Q: What does ωB97X-D3(BJ) give for the transition state of the gas-phase reaction HfCpCl3 + SiF(OH)(OSiH3)2 → Hf(OSiF(OSiH3)2)Cl3 + CpH (singlet path; second reactant: a molecular model of a silanol beside a fluoride; surface modeled: silica) (remark: another of the model's groups binds in the highest saddle, which may lie too low)?
A: The length of the forming H–C bond is 1.41 Å and the Mayer bond order of the incipient H···C bond is 0.46.

Q: What does ωB97X-D3(BJ) give for the gas-phase addition TS for MoO₂Cl₂ + HCHO → Mo(HCOO)(OH)Cl₂ (singlet path, step 2 of 2)?
A: The distance between the H and C atoms whose bond is broken in the reaction is 1.46 Å, the Mayer bond order of the reaction's scissile H–C bond is 0.49, the distance between the H and O atoms that become bonded in the reaction is 1.33 Å, the MBO(H–O) for the bond formed during the reaction is 0.43, the distance between the C and O atoms that become bonded in the reaction is 1.33 Å and the MBO(C–O) for the bond formed during the reaction is 1.05.

Q: What does ωB97X-D3(BJ) give for the transition state of the gas-phase silylation Rh(C2H4)2Cp + SiH4 → Rh(C2H4)2(SiH3) + CpH (singlet path, step 2 of 2)?
A: The distance between the H and C atoms that become bonded in the reaction is 1.48 Å and the MBO(H–C) for the bond formed during the reaction is 0.37.

Q: What does ωB97X-D3(BJ) give for the gas-phase reaction Hf(CH3O)3Cp + Si(OH)(NH2)3 → Hf(OSi(NH2)3)(CH3O)3 + CpH (second reactant: a molecular model of a silanol on nitride; surface modeled: silicon nitride)?
A: The interatomic distance R(H-C) of the newly created bond in the second product is 1.11 Å and the H–C Mayer bond order in the second product (new bond) is 0.92.

Q: What does ωB97X-D3(BJ) give for the first-order saddle point along the gas-phase silylation pathway from Ga(CH₃)₃ + SiHCl₃ to Ga(SiCl₃)(CH₃)₂ + CH₄ (singlet path)?
A: The length of the forming H–C bond is 1.53 Å and the Mayer bond order of the incipient H···C bond is 0.32.

Q: What does ωB97X-D3(BJ) give for the transition state of the gas-phase reaction Hf(N(CH3)2)3Cp + SiH3NHSiH3 → Hf(N(SiH3)2)(N(CH3)2)3 + CpH (singlet path; second reactant: a molecular model of an imide bridge; surface modeled: silicon nitride)?
A: The length of the forming H–C bond is 1.34 Å and the Mayer bond order of the incipient H···C bond is 0.57.

Q: What does ωB97X-D3(BJ) give for the product complex for the gas-phase silylation reaction Pt(CH₂CHCH₂)₂ + SiH₄ → Pt(CH₂CHCH₂)(SiH₃) + CH₃CHCH₂ (singlet)?
A: The distance between the H and C atoms that become bonded in the reaction is 1.10 Å and the MBO(H–C) for the bond formed during the reaction is 0.96.

Task: estimate the ωB97X-D3(BJ) result for the first-order saddle point along the gas-phase silylation pathway from Nb(CH₃)₃Cl₂ + SiH₄ to Nb(SiH₃)(CH₃)₂Cl₂ + CH₄ (singlet path).
Answer: length of the forming H–C bond 1.53 Å and Mayer bond order of the incipient H···C bond 0.28

Q: What does ωB97X-D3(BJ) give for the gas-phase reaction HfCpCl3 + Si(NH2)(OSiH3)3 → Hf(NHSi(OSiH3)3)Cl3 + CpH (second reactant: a molecular model of an amino group on oxide; surface modeled: silicon oxynitride)?
A: The interatomic distance R(H-C) of the newly created bond in the second product is 1.11 Å and the H–C Mayer bond order in the second product (new bond) is 0.92.

Task: estimate the ωB97X-D3(BJ) result for the gas-phase protolysis Ni(CH2CHCH2)Cp + HI → Ni(CH2CHCH2)I + CpH.
Answer: interatomic distance R(H-C) of the newly created bond in the second product 1.11 Å and H–C Mayer bond order in the second product (new bond) 0.92

Q: What does ωB97X-D3(BJ) give for the gas-phase reaction Al(CH3CH(CH3)O)(CH3)2 + Si(OH)2(OSiH3)2 → Al(OSi(OH)(OSiH3)2)(CH3CH(CH3)O)(CH3) + CH4 (second reactant: a molecular model of a geminal silanol; surface modeled: silica)?
A: The interatomic distance R(H-C) of the newly created bond in the second product is 1.10 Å and the H–C Mayer bond order in the second product (new bond) is 1.00.

Task: estimate the ωB97X-D3(BJ) result for the transition state of the gas-phase protolysis Ni(CH2CHCH2)Cp + HCl → NiCpCl + CH3CHCH2 (triplet path).
Answer: length of the forming H–C bond 2.16 Å and Mayer bond order of the incipient H···C bond 0.09

Q: What does ωB97X-D3(BJ) give for the transition state of the gas-phase reaction CoCp(CO)2 + Si(OH)4 → Co(OSi(OH)3)(CO)2 + CpH (triplet path; second reactant: a molecular model of a silanol, in a model with no Si-H; surface modeled: silica)?
A: The length of the forming H–C bond is 1.31 Å and the Mayer bond order of the incipient H···C bond is 0.57.

Task: estimate the ωB97X-D3(BJ) result for the reactant complex of the gas-phase reaction Hf(N(CH3)2)3Cp + HOSiH2OSiH2OH → Hf(OSiH2OSiH2OH)(N(CH3)2)3 + CpH (singlet; second reactant: a molecular model of a pair of neighbouring silanols; surface modeled: silica).
Answer: distance between the H and C atoms that become bonded in the reaction 3.15 Å and MBO(H–C) for the bond formed during the reaction 0.00

Task: estimate the ωB97X-D3(BJ) result for the transition state of the gas-phase protolysis Zn(C2H5)2 + CH3OH → Zn(C2H5)(CH3O) + C2H6 (singlet path).
Answer: length of the forming H–C bond 1.44 Å and Mayer bond order of the incipient H···C bond 0.43

Q: What does ωB97X-D3(BJ) give for the reactant complex of the gas-phase protolysis Rh(CH2CHCH2)3 + HCOOH → Rh(CH2CHCH2)2(HCOO) + CH3CHCH2 (singlet)?
A: The distance between the H and C atoms that become bonded in the reaction is 2.41 Å and the MBO(H–C) for the bond formed during the reaction is 0.03.